Computed values

Sc5Ag (space group P4/mmm) by r2SCAN → colour CIELAB (L*) 76, colour CIELAB (a*) -2, colour CIELAB (b*) 3, colour CIELAB (C*) 4
Sc8IrGa3 (space group P63mc) by r2SCAN → colour CIELAB (L*) 77, colour CIELAB (a*) -2, colour CIELAB (b*) 6, colour CIELAB (C*) 6
HfFe2P2 (space group I4/mmm) by r2SCAN → colour CIELAB (L*) 72, colour CIELAB (a*) -1, colour CIELAB (b*) 2, colour CIELAB (C*) 2
Sr3IrIn3Ge2 (space group P-62m) by r2SCAN → colour CIELAB (L*) 78, colour CIELAB (a*) -3, colour CIELAB (b*) 9, colour CIELAB (C*) 10
CrNiB (space group C2/m) by r2SCAN → colour CIELAB (L*) 81, colour CIELAB (a*) 2, colour CIELAB (b*) 3, colour CIELAB (C*) 4
Y3PdGa3Ge2 (space group P-62m) by r2SCAN → colour CIELAB (L*) 77, colour CIELAB (a*) 2, colour CIELAB (b*) -3, colour CIELAB (C*) 4
MgMn2Ga2 (space group P4/mbm) by r2SCAN → colour CIELAB (L*) 82, colour CIELAB (a*) 1, colour CIELAB (b*) 8, colour CIELAB (C*) 8
Y6P2Te3Se (space group C2/m) by r2SCAN+rVV10 → colour CIELAB (L*) 56, colour CIELAB (a*) -1, colour CIELAB (b*) 1, colour CIELAB (C*) 2
Sc5Zr4Zn (space group P4/mmm) by r2SCAN → colour CIELAB (L*) 77, colour CIELAB (a*) 1, colour CIELAB (b*) 1, colour CIELAB (C*) 1
Pt5Be4Zn (space group P4/mmm) by r2SCAN → colour CIELAB (L*) 81, colour CIELAB (a*) 0.00, colour CIELAB (b*) 7, colour CIELAB (C*) 7
Rh3ZnC (space group Pm-3m) by r2SCAN → colour CIELAB (L*) 81, colour CIELAB (a*) 3, colour CIELAB (b*) 7, colour CIELAB (C*) 8
CaCoRuC2 (space group I-4m2) by r2SCAN → colour CIELAB (L*) 69, colour CIELAB (a*) 2, colour CIELAB (b*) 2, colour CIELAB (C*) 3
Pt6InAs (space group P4/mmm) by r2SCAN → colour CIELAB (L*) 81, colour CIELAB (a*) 1, colour CIELAB (b*) -2, colour CIELAB (C*) 2
Sc3Ni4Al2 (space group C2/m) by r2SCAN → colour CIELAB (L*) 78, colour CIELAB (a*) -1, colour CIELAB (b*) 5, colour CIELAB (C*) 6
Pd5SbTe (space group P4/mmm) by r2SCAN → colour CIELAB (L*) 74, colour CIELAB (a*) 5, colour CIELAB (b*) 8, colour CIELAB (C*) 9
Mg6In5Sn (space group Cmmm) by r2SCAN → colour CIELAB (L*) 93, colour CIELAB (a*) -2, colour CIELAB (b*) 0.00, colour CIELAB (C*) 2
BaSr3Ag4 (space group Im-3m) by r2SCAN → colour CIELAB (L*) 68, colour CIELAB (a*) 0.00, colour CIELAB (b*) -14, colour CIELAB (C*) 14
Hf2RhAs (space group P21/m) by r2SCAN → colour CIELAB (L*) 73, colour CIELAB (a*) 0.00, colour CIELAB (b*) 3, colour CIELAB (C*) 3
La4Sb2AsS (space group P2/m) by r2SCAN+rVV10 → colour CIELAB (L*) 63, colour CIELAB (a*) 0.00, colour CIELAB (b*) -4, colour CIELAB (C*) 4
La3Cu4Ga4 (space group Immm) by r2SCAN → colour CIELAB (L*) 77, colour CIELAB (a*) 1, colour CIELAB (b*) 5, colour CIELAB (C*) 5
Sr7Sn3N2 (space group Cmmm) by r2SCAN → colour CIELAB (L*) 68, colour CIELAB (a*) -1, colour CIELAB (b*) 1, colour CIELAB (C*) 2
ordered Mg1.5Zn1.5Au (space group Cmcm) by r2SCAN → colour CIELAB (L*) 87, colour CIELAB (a*) 1, colour CIELAB (b*) -1, colour CIELAB (C*) 2
YbZn2 (space group Imma) by r2SCAN → colour CIELAB (L*) 86, colour CIELAB (a*) -3, colour CIELAB (b*) 5, colour CIELAB (C*) 5
Y2Ni3CuSn4 (space group P-4m2) by r2SCAN → colour CIELAB (L*) 71, colour CIELAB (a*) 0.00, colour CIELAB (b*) 0.00, colour CIELAB (C*) 0.00
Ni4ZnGa (space group C2/m) by r2SCAN → colour CIELAB (L*) 78, colour CIELAB (a*) 3, colour CIELAB (b*) 7, colour CIELAB (C*) 8
Zr3Pd2Zn (space group P4/mmm) by r2SCAN → colour CIELAB (L*) 80, colour CIELAB (a*) -1, colour CIELAB (b*) 13, colour CIELAB (C*) 13
BaNiPtIn2 (space group P4/nmm) by r2SCAN → colour CIELAB (L*) 81, colour CIELAB (a*) 0.00, colour CIELAB (b*) 13, colour CIELAB (C*) 13
V5GaAl2 (space group I4/mmm) by r2SCAN → colour CIELAB (L*) 78, colour CIELAB (a*) 1, colour CIELAB (b*) -2, colour CIELAB (C*) 2
HfCuZn2 (space group Cmcm) by r2SCAN → colour CIELAB (L*) 79, colour CIELAB (a*) 0.00, colour CIELAB (b*) 0.00, colour CIELAB (C*) 0.00
CoIrGaAl (space group P4mm) by r2SCAN → colour CIELAB (L*) 73, colour CIELAB (a*) 0.00, colour CIELAB (b*) 4, colour CIELAB (C*) 4
Cu4AuBi (space group F-43m) by r2SCAN → colour CIELAB (L*) 84, colour CIELAB (a*) 1, colour CIELAB (b*) 4, colour CIELAB (C*) 4
Ti6FePd (space group C2/m) by r2SCAN → colour CIELAB (L*) 80, colour CIELAB (a*) 1, colour CIELAB (b*) 0.00, colour CIELAB (C*) 1